{"formula": "S diffusion along the Σ9 (221)[1-10] STGB in fcc Cu", "xc": "DFT-PBEsol", "remark": "the same calculation in r2SCAN missed its lab check", "segregation energy from its most stable site in bulk Cu (negative if bound) [eV]": -0.69}